{"compound": "Co", "space_group": "Fm-3m", "system": "(501) surface, unreconstructed, vicinal to (100)", "method": "RPBE on rescaled PBEsol geometries", "remark": "not checked against measurements", "electron work function [eV]": 4.21, "measured": "Co (fcc, Fm-3m): work function = 5 eV"}
{"compound": "Pt", "space_group": "Fm3̄m", "system": "(354)-oriented surface, off-cut from (111), not reconstructed", "method": "PBEsol", "remark": "not checked against measurements", "electron work function [eV]": 5.67, "measured": "Pt (fcc, Fm-3m): work function = 5.65 eV (298 K)"}
{"compound": "NiSi2", "system": "(597) surface, fluorite structure, unreconstructed, terrace ending in a whole Si-Ni-Si layer, vicinal to (111), lowest-energy edge termination in PBEsol at midway chemical potentials, whose least coordinated atom is Si with 5 neighbours, stoichiometric", "method": "r2SCAN+rVV10 on rescaled PBEsol geometries", "remark": "not checked against measurements", "electron work function [eV]": 4.87}
{"compound": "TiN", "space_group": "Fm3̄m", "system": "(375)-oriented surface, unreconstructed, vicinal to Ti-terminated (111), lowest-energy step-edge termination (PBEsol, midway chemical potentials), least-coordinated atom Ti with 3 neighbours, 1 excess N atom per period relative to bulk and terraces", "method": "PBEsol", "remark": "not checked against measurements", "electron work function [eV]": 3.89, "measured": "TiN (Fm-3m): work function = 3.74 eV (approximate value)"}
{"compound": "W", "space_group": "Im3̄m", "system": "(411)-oriented surface, off-cut from (211), not reconstructed", "method": "PBEsol", "remark": "not checked against measurements", "electron work function [eV]": 4.14, "measured": "work function = 4.4 eV ((411) face, annealed tip)"}
{"compound": "Ir", "space_group": "Fm3̄m", "system": "decohesion at a (111) layer of ruthenium atoms substituting for iridium, Ru coverage 3.91 atoms nm⁻² or 1 per 4 primitive 1×1 cells, no net cell charge, cleavage through a 2.22 Å interlayer gap, Ru on the relaxed free surface after separation", "method": "r²SCAN", "remark": "may be of another magnetic state", "electron work function (of the face with Ru) [eV]": 5.43}
{"compound": "CoSi₂", "system": "(597)-oriented surface, structure: fluorite (C1), reconstruction: none, vicinal to: (111), terrace termination: full Si-Co-Si layer, edge termination: third lowest in PBEsol energy at mid-range μ, least coordinated atom: Co (CN 4), Si deficiency relative to bulk and terraces: 1 per period", "method": "RPBE on rescaled PBEsol geometries", "remark": "not checked against measurements", "electron work function [eV]": 4.66}
{"compound": "ZrN", "space_group": "Fm3̄m", "system": "(111)-oriented surface, complementary N and Zr terminations from cleaving a 1.32 Å interplanar gap, 15.9 Å slab, geometry optimized with 1×1 periodicity", "method": "r²SCAN", "remark": "r2SCAN probably overstates the clean faces' magnetism", "electron work function (on the side cut with N outermost) [eV]": 6.10, "electron work function (on the side cut with Zr outermost) [eV]": 4.26}